First-principles data

CuCd2GaSe4 (I-4), -3.6% biaxial strain in the (110) plane | HSE06 | calculated band gap: 1.17 eV